Computed values

The neutral O self-interstitial in trigonal F2 O6 P2 Te1 (P-3) (33-atom cell) was studied in DD-PBE0, where its calculated maximum bandgap in the neighbourhood of the Fermi energy equals 6.522 eV and its calculated energy gap between occupied and unoccupied states equals 6.522 eV.
Within hybrid DFT (HSE06), rhombohedral As1 O3 Sc1 (R3m) is found to have a hole effective mass mh* harmonically averaged over directions of 2.701 mₑ.
orthorhombic B4 La3(100) surface (Immm) (4.8 Å film) was studied in hybrid DFT (HSE06), where its electron work function equals 2.5 eV.
Within DFT-PBEsol, hexagonal Ga4 Mg1 Sr1(11-20) surface (P-6m2) (4.4 Å film) is found to have a surface energy γ of 0.8 J/m2.
A neutral Cu-site vacancy (site 1 of 2) in monoclinic Cu3 Pd2 (C2/m) (30-atom cell) was studied in DFT-PBEsol, where its average DOS within approximately ±0.4 eV of the Fermi level equals 0.492 states/eV per atom.
Within DFT-PBEsol, the (001) surface of Zr3Au2Zn4 (C2/m) (21.0 Å film) is found to have an electron work function of 4.2 eV.
Within HISS, orthorhombic Co2 Cu1 Pt2 (Imm2) is found to have an average DOS within approximately ±0.2 eV of the Fermi level of 0.310 states/eV per atom, a spin polarization near the Fermi level of -20.77 % and a max. atomic spin moment ms of 2.419 Bohr magnetons.
Within DFT (r2SCAN), tetragonal Au4 Hf1 Sc1(110) surface (P4/mmm) (9.9 Å film) is found to have a mean nearest-neighbour distance of 2.845 Å, an extent of the slab's atomic coordinates along the surface normal of 7.633 Å and a minimum nearest-neighbour distance of 2.812 Å.
The neutral Mn self-interstitial in trigonal Ca1 F6 Mn1 (P312) (24-atom cell) was studied in DFT (r2SCAN), where its largest host-atom relaxation distance equals 0.367 Å.
Within DFT (LDA), monoclinic C6 Cr1 Mo2 Nb1 W2 (Cm) (remark: doubtful: it includes the strain energy of another functional's geometry) is found to have a mixing energy relative to WMoCrC3 and WMoNbC3 in the Amm2 structure of 6.221 meV atom⁻¹.
tetragonal As2 Cu4 Y1 (P4_2/mnm) was studied in DFT-PBEsol, where its ΔEf equals -0.5 eV per atom.
Within hybrid DFT (HSE06), MgPdAuZn5 (C2/m) is found to have an atomic volume of 16 Å³/atom.
Within OFR2, BaCaIrZn6 (P3m1) (remark: doubtful: it includes the strain energy of another functional's geometry) is found to have a mixing energy relative to Ca2IrZn6 and Ba2IrZn6 in the P-3m1 structure of 41.56 meV atom⁻¹.
monoclinic Ag1 Au6 Ba2 Zn1 (C2/m) was studied in MACE-MPA-0 (machine-learned potential) (remark: doubtful), where its atomic volume equals 26 Å³/atom.
orthorhombic Ca1 Hf2 N4 Sc1(110) surface (Imma) (9.1 Å film) was studied in DFT (r2SCAN), where its surface energy γ equals 1.3 J/m2.
Within hybrid DFT (HSE06), SrMg5S6 (C2/m) is found to have a ΔEf of -1.6 eV per atom.
Within optB88-vdW, orthorhombic Cd4 Hg1 Se1 Te4(010) surface (Imm2) (11.4 Å film) (remark: doubtful: it includes the strain energy of another functional's geometry) is found to have a surface energy γ of 0.4 J/m2.
Within DFT (LDA), a N atom occupying an O lattice site (site 1 of 3) in orthorhombic Cl1 O4 Y3 (Cmcm) (1 in 16) is found to have a calculated energy gap between occupied and unoccupied states of 0.448 eV.
A Li atom occupying a Hg lattice site (site 2 of 2) in trigonal Hg2 Mg1 S4 Zn1 (P3m1) (1 in 8) was studied in DFT (r2SCAN) (remark: doubtful: the moment doesn't fit the electron count, so bands are partly filled on this k-mesh), where its calculated maximum bandgap in the neighbourhood of the Fermi energy equals 1.161 eV and its calculated energy gap between occupied and unoccupied states equals 0.000 eV.
Within DFT-PBEsol, LaIr2GeP (P4/nmm) is found to have a C33 of 272.4 GPa, a C44 of 94.24 GPa, an isotropic Poisson ratio (VRH) of 0.321, a longitudinal sound velocity vl (polycrystalline) of 4.847 km s⁻¹, a S-wave velocity of the polycrystalline material of 2.489 km s⁻¹ and a θD from elastic constants of 320.9 K.
Ga substituting for Hf in Heusler HfNi2Al (Fm-3m) (1 in 8) was studied in SevenNet-0 (machine-learned potential), where its substitutional energy equals 1.0 eV.
The (101) surface of Ir5InAl4 (P4/mmm) (8.8 Å film) was studied in optPBE-vdW, where its electron work function equals 4.3 eV.
trigonal Ba1 O6 Ru1 Te1 (P312) was studied in mBEEF, where its magnetic moment per atom equals 0.2 μB/atom.
tetragonal Ni1 Pd1 Sb2 Sr1 (P4/nmm) was studied in TASK, where its average DOS within approximately ±0.2 eV of the Fermi level equals 0.462 states/eV per atom.
A neutral Bi-on-Cd antisite defect (next to 6 S) in monoclinic Bi1 Cd1 Cl1 S2 (C2/m) (30-atom cell) was studied in hybrid DFT (HSE06), where its calculated maximum bandgap in the neighbourhood of the Fermi energy equals 1.844 eV, its calculated energy gap between occupied and unoccupied states equals 0.000 eV and its max. atomic spin moment ms equals 0.240 Bohr magnetons.
Within PET-MAD-S 1.6 (machine-learned potential), the (010) surface of La3Al3Si (Imm2) (11.0 Å film) is found to have a surface energy γ of 1.2 J/m2.
Within r2SCAN+rVV10, a Zn atom occupying a Pd lattice site (4-fold site) in orthorhombic Ir1 La2 Pd3 Sn4 (C222) (1 in 9) is found to have an average DOS within approximately ±0.4 eV of the Fermi level of 0.525 states/eV per atom.
Within v2-sregTM, a neutral Al-on-Ti antisite defect (site 1 of 2) in hexagonal Al1 Cu1 Ti6 (P-6m2) (24-atom cell) is found to have an average DOS within approximately ±0.4 eV of the Fermi level of 1.250 states/eV per atom.
An atomically thin sheet of trigonal Cl2 P1 Rh1 (P3m1) (3 layers) was studied in HISS (remark: doubtful), where its electron affinity equals 6.1 eV.
The (001) surface of Sc2W2C3 (C2/m) (10.3 Å film) was studied in WC, where its average DOS within approximately ±0.2 eV of the Fermi level equals 0.659 states/eV per atom.
orthorhombic Ir3 Rh1 Ru2 Zr2 (Fmmm) was studied in MACE-MPA-0 (machine-learned potential), where its bulk elastic modulus equals 238 GPa.
monoclinic Mo6 Ta1 Ti2(100) surface (C2/m) (7.7 Å film) was studied in vdW-DF2, where its average DOS within approximately ±0.2 eV of the Fermi level equals 1.154 states/eV per atom.